DFT results

[r²SCAN+rVV10] beta-ZrF4 (100), top Zr atom (originally bonded to 6 F) carrying 1 N2H4, 1.54 nm² cell (remark: a state may be metastable): Bader partial charge on the zirconium atom = 2.83 e, sum of the Bader charges of the ligands = 0.23 e, outward displacement Δz of the zirconium atom = 0.05 Å, shortest zirconium–surface bond length = 2.08 Å, number of surface bonds retained by the Zr atom = 5